Computed values

Formula	Space group	Case	Functional	Remark	Result
Ag3GeS4	Pmn2_1	+1% uniaxial strain along [001]	DFT (PBEsol)	-	density of states within about 0.4 eV of the Fermi level 0.552 states/eV per atom; energy relative to the unstrained cell 0.445 meV/atom; uniaxial stress, positive in tension 0.696 GPa
Pd6CuAuIn2	P-1	+1.6% biaxial strain in the (001) plane, other dimensions held	hybrid DFT (HSE06)	-	density of states within about 0.4 eV of the Fermi level 0.282 states/eV per atom; energy relative to the unstrained cell 8.304 meV/atom; mean in-plane stress, positive in tension 4.951 GPa
Cu2Rh7Sr3	R-3m	at 2.5 GPa	HSE12s	-	density of states within about 0.4 eV of the Fermi level 0.584 states/eV per atom
Pt2SnHfS8	P2/m	+2% biaxial strain in the (001) plane, other dimensions held	rVV10	-	density of states within about 0.4 eV of the Fermi level 0.214 states/eV per atom; energy relative to the unstrained cell 9.747 meV/atom; mean in-plane stress, positive in tension 3.562 GPa
AuMn3V2	P6_3/mmc	on the lattice of Nb2Mn3Au	DFT (PBEsol)	-	density of states within about 0.4 eV of the Fermi level 1.325 states/eV per atom; shear modulus (Hill average) 67.15 GPa; Young's modulus (Hill average) 176.1 GPa; elastic constant C11 244.8 GPa; elastic constant C12 92.90 GPa; elastic constant C13 116.3 GPa
Sn2AuPdNi8	P-1	-	DFT (PBEsol)	-	density of states within about 0.4 eV of the Fermi level 1.312 states/eV per atom
PbSi7C3Ge5	R3m	at 8 GPa	HSE12	-	density of states within about 0.4 eV of the Fermi level 0.045 states/eV per atom
Ti2W10Al3Cu	Fmm2	+1.5% biaxial strain in the (001) plane	hybrid DFT (HSE06)	-	density of states within about 0.4 eV of the Fermi level 0.581 states/eV per atom; energy relative to the unstrained cell 10.56 meV/atom; mean in-plane stress, positive in tension 7.219 GPa
GaOsO4	P2_1/c	+1% biaxial strain in the (100) plane, other dimensions held	DFT (r2SCAN)	-	density of states within about 0.4 eV of the Fermi level 0.533 states/eV per atom; energy relative to the unstrained cell 3.370 meV/atom; mean in-plane stress, positive in tension 5.404 GPa
Ni9Ru2As	P4/mmm	-	DFT (r2SCAN)	-	density of states within about 0.4 eV of the Fermi level 1.540 states/eV per atom
G-phase Al12Mn	-	-1.5% uniaxial strain along [111]	MS-PBEl	-	density of states within about 0.4 eV of the Fermi level 0.268 states/eV per atom
Co2Nb	P6_3/mmc	-	WC	-	density of states within about 0.4 eV of the Fermi level 1.470 states/eV per atom; spin polarisation near the Fermi level -5.34 %; largest spin moment on one atom 0.484 μB
Nb3TaN4	Pmm2	-	rev-vdW-DF2	-	density of states within about 0.4 eV of the Fermi level 0.203 states/eV per atom
Mn8ReW3	P3m1	-	WC	-	density of states within about 0.4 eV of the Fermi level 1.154 states/eV per atom
C6H8P8S8	C2/m	at 3 GPa	DFT-LDA	-	density of states within about 0.4 eV of the Fermi level 0.183 states/eV per atom
Ni2MnRhSe8	C2/m	at 2 GPa	hybrid DFT (HSE06)	not the ground state	density of states within about 0.4 eV of the Fermi level 0.251 states/eV per atom; spin polarisation near the Fermi level 37.13 %; largest spin moment on one atom 3.642 μB
YCu2O4	I41/a	+1.5% biaxial strain in the (001) plane	DFT (r2SCAN)	-	density of states within about 0.4 eV of the Fermi level 0.232 states/eV per atom; spin polarisation near the Fermi level 86.72 %; largest spin moment on one atom 0.326 μB; energy relative to the unstrained cell 3.930 meV/atom; mean in-plane stress, positive in tension 4.125 GPa
FeCuGe	Cmcm	on the lattice of FeCuSi	HSEsol	-	density of states within about 0.4 eV of the Fermi level 0.252 states/eV per atom; largest spin moment on one atom 2.648 μB
Zr8Pt4Zn3Hg	Immm	+3% biaxial strain in the (001) plane	r2SCAN-L	-	density of states within about 0.4 eV of the Fermi level 0.854 states/eV per atom
Al3B3Sb4As2	P3m1	-0.8% biaxial strain in the (0001) plane	DFT (PBEsol)	-	density of states within about 0.4 eV of the Fermi level 0.160 states/eV per atom; energy relative to the unstrained cell 0.900 meV/atom; mean in-plane stress, positive in tension -0.726 GPa
RuV10	C2/m	-	N12	-	density of states within about 0.4 eV of the Fermi level 1.347 states/eV per atom
Ti4SeTe7	Pm	on the lattice of Mo4SeTe7	DFT (r2SCAN)	-	density of states within about 0.4 eV of the Fermi level 0.560 states/eV per atom
FeCs2F6	P-3m1	no spin	DFT-LDA	-	density of states within about 0.4 eV of the Fermi level 0.925 states/eV per atom
BiAg2SbSe4	Cmme	-	OFR2	-	density of states within about 0.4 eV of the Fermi level 0.196 states/eV per atom
V3Sr4O10	I4/mmm	-	mBEEF	not the ground state	density of states within about 0.4 eV of the Fermi level 0.297 states/eV per atom; spin polarisation near the Fermi level 96.54 %; largest spin moment on one atom 1.104 μB
CoFeBi2O8	Cmmm	-	TM	-	density of states within about 0.4 eV of the Fermi level 0.220 states/eV per atom; spin polarisation near the Fermi level -18.55 %; largest spin moment on one atom 2.022 μB
Ru3SrBa2O9	R-3m	-	DFT-LDA	-	density of states within about 0.4 eV of the Fermi level 0.596 states/eV per atom
MoTiW2Se8	Pmm2	-	DFT-LDA	-	density of states within about 0.4 eV of the Fermi level 0.347 states/eV per atom
Ru4FeAl3	P4/mmm	-	rev-vdW-DF2	-	density of states within about 0.4 eV of the Fermi level 0.662 states/eV per atom; largest spin moment on one atom 2.274 μB
Nb3WPt8	Immm	-	HSE12s	-	density of states within about 0.4 eV of the Fermi level 0.341 states/eV per atom
HfTiPd2Ni2Al2	Pmn21	-1% biaxial strain in the (001) plane	DFT (r2SCAN)	-	density of states within about 0.4 eV of the Fermi level 0.637 states/eV per atom; energy relative to the unstrained cell 1.156 meV/atom; mean in-plane stress, positive in tension -1.089 GPa
Cu10Ag4PtNi	Pm	-	DFT (r2SCAN)	-	density of states within about 0.4 eV of the Fermi level 0.371 states/eV per atom